At the MS2 level, a (110) slab of rocksalt CaSe (space group Fm-3m) (film thickness 8.3 Å) (remark: doubtful: it includes the strain energy of another functional's geometry) shows a specific surface energy of 0.86 J/m².

According to PBE+D3(BJ), a 2D slab of berndtite (SnS2) (space group P-3m1) (2L) has a mean nearest-neighbour distance of 2.580 Å, a thickness d from the bottommost to the topmost atom of 8.793 Å and a mean spacing of neighbouring layers of 5.830 Å.